According to DFT-r2SCAN, intermetallic Rh3Ag4 (space group I4/mmm) has a lattice constant a of 2.762 angstrom, a c lattice constant of 28.85 angstrom, a ρ of 11.17 g/cm3, a ⟨d_NN⟩ of 2.715 angstrom and an average distance d_avg from Ag to the 12 nearest atoms of 2.850 angstrom.
According to DFT-r2SCAN, Cu substituting for Rh in TiVRhGa (space group F-43m) (1 in 8) has a lattice constant a of 6.135 angstrom, an average bond length at the dopant site (8 nearest neighbors) of 2.633 angstrom and a volume change per atom of 0.159 %.
According to r2SCAN+rVV10, Br substituting for Te (site 3 of 4) in GeBi4Te7 (space group P-3m1) (1 in 21) has a lattice constant a of 4.387 angstrom, a c lattice constant of 24.09 angstrom, an average bond length at the dopant site (3 nearest neighbors) of 3.109 angstrom and a volume change per atom of 0.480 %.
According to DFT-r2SCAN, Pd2AgCuIn (space group R3m) has a lattice constant a of 2.929 angstrom and a c lattice constant of 32.59 angstrom.